1. BaSnF6 (R-3): r²SCAN root-mean-square displacement of Ba along one axis at 0 K 0.039 Å, root-mean-square displacement of Sn along one axis at 0 K 0.035 Å, root-mean-square displacement of F along one axis at 0 K 0.067 Å
2. Cr4 Mg1 Se8 (No. 216): r²SCAN root-mean-square displacement of Mg along one axis at 0 K 0.058 Å, root-mean-square displacement of Cr along one axis at 0 K 0.047 Å, root-mean-square displacement of Se along one axis at 0 K 0.044 Å
3. CaCuGe2O6 (P21/c): r²SCAN root-mean-square displacement of Ca along one axis at 0 K 0.050 Å, root-mean-square displacement of Cu along one axis at 0 K 0.041 Å, root-mean-square displacement of Ge along one axis at 0 K 0.035 Å, root-mean-square displacement of O along one axis at 0 K 0.057 Å
4. NiZrF6 (R-3): r2SCAN+U root-mean-square displacement of Ni along one axis at 0 K 0.041 Å, root-mean-square displacement of Zr along one axis at 0 K 0.036 Å, root-mean-square displacement of F along one axis at 0 K 0.068 Å